Calculated properties

Ba7Al4Sb9 in Pmmn, orthorhombic | r²SCAN+rVV10 | elastic constant (C11) 71.3 GPa | elastic constant (C12) 29.2 GPa | elastic constant (C13) 25.2 GPa | elastic constant (C22) 49.3 GPa | elastic constant (C23) 13.4 GPa | elastic constant (C33) 70.7 GPa
Y3BSe2 in Fddd, orthorhombic | r²SCAN | plasma frequency 0.93 eV | rms Fermi velocity 2.26 ×10⁵ m/s | resistivity times mean free path 178 ×10⁻¹⁶ Ω m² | lowest plasma frequency 0.87 eV | highest plasma frequency 0.99 eV | resistivity times mean free path along best axis 170 ×10⁻¹⁶ Ω m²
Ti2MnRh in Fm-3m | r²SCAN | plasma frequency 3.15 eV | rms Fermi velocity 4.66 ×10⁵ m/s | resistivity times mean free path 25.1 ×10⁻¹⁶ Ω m²
Pd8GaAs2 in Immm, orthorhombic | r²SCAN (remark: metallic, and in good metals electrons carry most of the heat) | bulk over shear modulus 3.72 | longitudinal sound speed 4.47 km/s | transverse sound speed 1.99 km/s | mean sound speed 2.24 km/s | Debye temperature 269 K | minimum lattice thermal conductivity 0.76 W/(m K)
Ti3Ta2Co2 in C2/m, monoclinic | r²SCAN | quadrupole coupling size (Co) 50.7 MHz | highest NQR line (Co) 9.69 MHz
RuO(PO4) in C2/c, monoclinic | r²SCAN shifted to the HSE06 gap | refractive index at long wavelengths 2.76 | electronic permittivity 7.60 | refractive index at 589 nm 3.65 | birefringence at long wavelengths 1.158 | birefringence at 589 nm 2.144 | onset of direct absorption at 1 per μm 1.82 eV
Ta8NbMo2 in C2/m, monoclinic | r²SCAN | interband ε2 (3 eV) 18 | interband ε2 (5 eV) 17
BaSrSn in Pnma | r²SCAN | formation energy -0.72 eV/atom
CaCrB3O7 in Cmme, orthorhombic | r²SCAN+U | net magnetic moment 0.25 μB/atom
PtInBi in F-43m, cubic | r²SCAN | band centre from the Fermi level (filled shells, Bi 6s) -11.29 eV | electrons per atom (filled shells, Bi 6p) 3.0 | band centre from the Fermi level (filled shells, Bi 6p) -3.92 eV
Ba4MgAg in P4/mmm, tetragonal | r²SCAN | wavelength (dip in reflectance) 510 nm | reflectance (dip in reflectance) 38 %
ordered Hg0.5Cd0.5GeO3 in C2/c, monoclinic | HSE06 | theoretical band gap 3.12 eV
NiPtZn2 in Fm-3m | r²SCAN | nearest neighbours (Ni–Zn) 2.57 Å | nearest neighbours (Pt–Zn) 2.57 Å
TaMnCo in Imma | r²SCAN | states at the Fermi level 0.68 per eV per atom
Ti2Pt2GaBi in I-42d, tetragonal | r²SCAN | electron density of states mass 1.5 m_e | effective density of conduction states at 300 K 4.7e+19 per cm³ | distance to the next conduction band 0.00 eV | hole mass 1.6 m_e | hole density of states mass 4.8 m_e | effective density of valence states at 300 K 2.6e+20 per cm³
CsSiTe3 in Cc, monoclinic | r²SCAN+rVV10 | bulk modulus 14 GPa
SbNSe in P21/c, monoclinic | r²SCAN+rVV10 | field gradient Vzz (Sb) -27.2 ×10²¹ V/m² | field gradient's asymmetry (Sb) 0.63 | quadrupole coupling size (Sb) 357 MHz | highest NQR line (Sb) 101 MHz | field gradient Vzz (N) -11.4 ×10²¹ V/m² | field gradient's asymmetry (N) 0.01
Sr2Au4Zn5 in Fmmm, orthorhombic | r²SCAN | interband ε2 (0.5 eV) 72 | interband ε2 (0.75 eV) 66 | interband ε2 (1 eV) 37 | interband ε2 (1.25 eV) 24 | interband ε2 (1.5 eV) 19 | interband ε2 (2 eV) 12
ScPaVO6 in C2 | r²SCAN | field gradient Vzz (Sc) 1.78 ×10²¹ V/m² | field gradient's asymmetry (Sc) 0.46 | quadrupole coupling size (Sc) 9.46 MHz | highest NQR line (Sc) 1.98 MHz | field gradient Vzz (V) 3.80 ×10²¹ V/m² | field gradient's asymmetry (V) 0.19
Ba2CaMnO6 in C2/c, monoclinic | HSE06 | theoretical least direct gap 0.44 eV
CoRhZnSn in F-43m | r²SCAN | electrons per atom (filled shells, Co 3d) 8.0 | band centre from the Fermi level (filled shells, Co 3d) -1.87 eV | electrons per atom (filled shells, Rh 4d) 8.7 | band centre from the Fermi level (filled shells, Rh 4d) -2.70 eV | electrons per atom (filled shells, Zn 3d) 10 | band centre from the Fermi level (filled shells, Zn 3d) -7.48 eV
Tl2PbSnCl6 in P21/c, monoclinic | r²SCAN+rVV10 | electrons per atom (filled shells, Tl 6s) 2.0 | band centre from the valence band top (filled shells, Tl 6s) -4.19 eV | electrons per atom (filled shells, Tl 6p) 0.7 | electrons per atom (filled shells, Pb 6s) 2.0 | band centre from the valence band top (filled shells, Pb 6s) -7.13 eV | electrons per atom (filled shells, Pb 6p) 1.3
Sr2MgPd3Al4 in P-4m2, tetragonal | r²SCAN | mean Bader charge (Sr) 1.35 e | mean Bader charge (Mg) 1.41 e | mean Bader charge (Pd) -2.31 e | mean Bader charge (Al) 0.70 e
Ti3Rh2In3 in P-62m, hexagonal | r²SCAN | electrons per atom (filled shells, In 5p) 2.4 | band centre from the Fermi level (filled shells, In 5p) -3.30 eV